DFT results

Compound, Case, Theory, Remark, ¹⁷O quadrupolar coupling constant C_Q [MHz], Quadrupolar asymmetry
amorphous InGaZnO4 (cooled at 3 K/ps), "O atom (bonded to 1 In, 1 Ga and 2 Zn at 1.83 to 2.12 Å), defect-free, quenched sample 1", DFT-r2SCAN, such values missed their lab check; a learned potential made the glass, -2.98, 0.62